| formula | system | method | mean Fermi velocity [10⁵ m/s] |
|---|---|---|---|
| WC-type zirconium monotelluride | +0.75% biaxial strain in the (0001) plane | revPBE | 2.894 |